{"formula": "vanadium(IV) oxide(R)", "xc": "AM05", "calculated band gap [eV]": 0.0, "lab value": "VO2 (monoclinic, P21/c): optical gap 0.62 eV (semiconducting phase, just below the 340 K transition, optical measurements)"}
{"formula": "Sn3CdS4", "sg": "P-43m", "xc": "GW (G0W0@HSE06)", "calculated band gap [eV]": 1.0}
{"formula": "Cd₂Mg₄S₅Se", "sg": "P3m1", "xc": "DFT-HSE06", "calculated band gap [eV]": 2.3}
{"formula": "NaLa₂TaO₆ (sodium lanthanum tantalum oxide)", "sg": "P2₁/c", "case": "biaxially strained by +2.4% in the (100) plane", "xc": "DFT-HSE06", "calculated band gap [eV]": 5.5}
{"formula": "LuIn₂BiTe₄ (lutetium indium bismuth telluride)", "sg": "P2/m", "case": "using the LaIn₂BiTe₄ cell parameters", "xc": "DFT-HSE06", "calculated band gap [eV]": 0.2}
{"formula": "Cs₂LiCoF₆ (cesium lithium cobalt fluoride)", "sg": "P3̄m1", "xc": "LDA+U", "calculated band gap [eV]": 1.5}
{"formula": "In₂Ga₃Al₃Sb₈ (indium gallium aluminum antimonide)", "sg": "P3m1", "xc": "DFT-HSE06", "calculated band gap [eV]": 0.6}
{"formula": "dizinc titanate (Zn₂TiO₄)", "sg": "P4₃22", "xc": "DFT-HSE06", "calculated band gap [eV]": 4.1, "lab value": "Zn2TiO4 (cubic inverse spinel, Fd-3m): optical gap 3.44 eV (direct Tauc plot, phase assigned within multiphase powder, diffuse reflectance Tauc plot)"}
{"formula": "Nb4W2AgCu", "sg": "R-3m", "xc": "HISS", "calculated band gap [eV]": 0.0}
{"formula": "Zr-Fe-Cu compound Zr₃Fe₂Cu", "sg": "Cmmm", "case": "biaxially strained by +1% in the (001) plane", "xc": "BEEF-vdW", "calculated band gap [eV]": 0.0}
{"formula": "W3Nb", "sg": "Cmcm", "case": "on the lattice of Ta3Nb", "xc": "DFT (LDA)", "calculated band gap [eV]": 0.0}
{"formula": "CaAuCd3", "sg": "I4mm", "xc": "LAK", "calculated band gap [eV]": 0.0}